r2SCAN+rVV10 run on LaPd₂Bi₂ intermetallic in P2₁/m finished: electrons per atom (filled shells, Bi 6s) = 1.7, band centre from the Fermi level (filled shells, Bi 6s) = -11.35 eV, electrons per atom (filled shells, Bi 6p) = 3.4, band centre from the Fermi level (filled shells, Bi 6p) = -3.29 eV